Computed values

| Formula | Space group | Theory | Result |
|---|---|---|---|
| rhombohedral MgGePAs | R3m, no. 160 | r²SCAN | ρ 3.522 g cm⁻³; average nearest-neighbour interatomic distance 2.370 Å; a-axis length 4.058 Å; c 20.12 Å; ⟨dNN⟩ (Mg site, 4-fold coordination) 2.516 Å |
| hexagonal Au6InSn | P-6m2, no. 187 | r²SCAN | ρ 15.53 g cm⁻³; average nearest-neighbour interatomic distance 2.883 Å; ⟨dNN⟩ (Au site, 12-fold coordination) 2.996 Å |